Simulation summary

r²SCAN+rVV10 gives an Ag(001) coating on Mo-terminated tungsten carbide-type MoC(0001) an interfacial cleavage energy of 2.90 J m-2, a min(W_sep, 2γ_metal) of 2.59 J m-2, a contact angle θ of 0 deg and an interlayer distance at the interface of 2.36 Å.
r²SCAN+rVV10 gives orthorhombic Sb₂Se₃(101)/rhombohedral BaTiO₃(11-20), lattice match 2 a work of separation (WoS) of 0.498 J m-2, a shortest interfacial contact distance of 2.14 Å and an interface dipole of 1.11 eV.
r²SCAN+rVV10 predicts that cubic Na(110)/orthorhombic Si₂N₂O(110) (remark: this method failed a lab check: work of separation) has a work of separation (WoS) of 1.57 J m-2.
r²SCAN+rVV10 gives orthorhombic ZrSi₂(010)/tetragonal MoB(001), lattice match 2 a work of separation (WoS) of 3.69 J m-2, a shortest interfacial contact distance of 2.03 Å and a Φ(ZrSi₂) − Φ(MoB) of 0.772 eV.
r²SCAN+rVV10 predicts that orthorhombic GeS(001)/cubic TiCoSb(110) has a work of separation (WoS) of 1.57 J m-2, a shortest interfacial contact distance of 2.20 Å and an interface dipole of 0.447 eV.
r²SCAN+rVV10 gives monoclinic CaAl₄O₇(110)/orthorhombic Sr₂PdO₃(001) a work of separation (WoS) of 1.50 J m-2, a shortest interfacial contact distance of 1.77 Å and an interface dipole of 1.67 eV.
r²SCAN+rVV10 gives tetragonal In(001)/hexagonal ZrB₂(10-11), lattice match 2 a work of separation (WoS) of 1.85 J m-2, a shortest interfacial contact distance of 2.31 Å and a Φ(In) − Φ(ZrB₂) of -0.0974 eV.
r²SCAN+rVV10 gives cubic Pt(111)/monoclinic MnPS₃(001) (remark: this method failed a lab check: work of separation) a work of separation (WoS) of 1.27 J m-2.
r²SCAN+rVV10 predicts that orthorhombic Ge₂ON₂(100)/rhombohedral CaPdF₆(01-12) has a work of separation (WoS) of 1.70 J m-2, a shortest interfacial contact distance of 1.85 Å and an interface dipole of 2.15 eV.
r²SCAN+rVV10 gives P63/mmc Ta2AlC(0001) on P63/mmc Ta3AlC2(0001), fit 2 a work of separation (WoS) of 5.71 J m-2, a shortest interfacial contact distance of 2.72 Å and a Φ(Ta₂AlC) − Φ(Ta₃AlC₂) of 0.0465 eV.
r²SCAN+rVV10 predicts that hexagonal Nd(0001)/orthorhombic TiSi(001) has a work of separation (WoS) of 2.91 J m-2, a shortest interfacial contact distance of 2.94 Å and a Φ(Nd) − Φ(TiSi) of -0.618 eV.
r²SCAN+rVV10 predicts that hexagonal Mg(0001)/rhombohedral Sb(0001) has a work of separation (WoS) of 0.632 J m-2, a shortest interfacial contact distance of 2.85 Å and a Φ(Mg) − Φ(Sb) of -0.398 eV.
r²SCAN+rVV10 predicts that cubic CaTe(100)/tetragonal HfSiO₄(110) has a work of separation (WoS) of 0.498 J m-2, a shortest interfacial contact distance of 2.42 Å and an interface dipole of -0.0414 eV.
r²SCAN+rVV10 gives TaN(10-10) (P-6m2)/tetragonal ZnSiAs₂(101) (remark: this method failed a lab check: work of separation) a work of separation (WoS) of 0.479 J m-2.
r²SCAN+rVV10 gives orthorhombic V₆Si₅(011)/orthorhombic TaB(111), lattice match 2 a work of separation (WoS) of 4.43 J m-2, a shortest interfacial contact distance of 2.01 Å and a Φ(V₆Si₅) − Φ(TaB) of -0.451 eV.
r²SCAN+rVV10 predicts that cubic K₂SiF₆(111)/rhombohedral Al₂O₃(0001) has a work of separation (WoS) of 0.930 J m-2, a shortest interfacial contact distance of 1.89 Å and an interface dipole of -1.81 eV.